PET-OMat-S (machine-learned potential) predicts that HfV2Ta6C6 (hafnium vanadium tantalum carbide) (space group #71) has an atomic volume of 13 Å3/atom.

MACE-MPA-0 (machine-learned potential) predicts that Y3Cu (space group P4/mmm) has an atomic volume of 27 Å3/atom.